Computed values

When Al3AsSb2 (Pmm2) is calculated with PBEsol (remark: without LO-TO splitting), the highest zone-center phonon is 350 cm⁻¹.
We ran r2SCAN0 on Ge1 Se3 Sr2 (P3̄m1) and found that its calculated band gap is 2.91 eV.
We ran LDA on CuCdAs (copper cadmium arsenide) (P6₃mc) and found that its volume is 19.7 Å³ per atom.
When AgCr₂BiBr₈ (silver chromium bismuth bromide) (I422) is calculated with r2SCAN+rVV10 (remark: not the ground state), the hole mass (harmonic mean over directions) is 5.003 m_e and the largest spin moment on one atom is 3.668 μB.
When VSi (vanadium silicide) (P2₁3) is calculated with r2SCAN, the bulk modulus is 190 GPa.
When AgCuV₂O₄ (silver copper vanadium oxide) (P6̄m2) is calculated with HSE06 (remark: doubtful: it relaxed to a cell whose proportions differ from the given one's by over 8%), the largest spin moment on one atom is 1.676 μB.
When scheelite LaNbO₄ (-1.5% uniaxial strain along [001]) is calculated with PBEsol, the static dielectric constant is 18.5. As measured, unstrained LaNbO4 (C2/c) has a static permittivity of 20 (ceramic, at microwave frequency).
We ran AM05 on As1 Na6 P1 S8 (Pm) and found that its formation energy is -0.78 eV per atom.
We ran PBEsol on TiRuCuSn intermetallic (I4̄m2) and found that its resistivity times mean free path, ρλ (mean over directions) is 13.20 10⁻¹⁶ Ω m², its resistivity times mean free path, ρλ (in the basal plane) is 11.90 10⁻¹⁶ Ω m², its resistivity times mean free path, ρλ (along c) is 16.87 10⁻¹⁶ Ω m², its Poisson's ratio (Hill average) is 0.416, its longitudinal speed of sound in a polycrystal is 4.894 km/s and its transverse speed of sound in a polycrystal is 1.857 km/s.
When NaHfS₂ (sodium hafnium sulfide) (R3̄m) is calculated with HSE06 (remark: without LO-TO splitting), the highest zone-center phonon is 337 cm⁻¹.
We ran r2SCAN on Rb₃RhH₆ (rubidium rhodium hydride) (Fm3̄m) and found that its lattice constant a is 8.695 Å, its density is 3.692 g/cm³, its mean distance to the nearest neighbour is 2.057 Å, its shortest distance from H to its first shell of neighbours is 1.665 Å and its longest distance from H to its first shell of neighbours is 1.665 Å.
We ran PET-MAD-S 1.6 (machine-learned potential) on LuCu₄In intermetallic (F4̄3m) (+3.6% biaxial strain in the (001) plane) (remark: without LO-TO splitting) and found that its highest zone-center phonon is 262 cm⁻¹.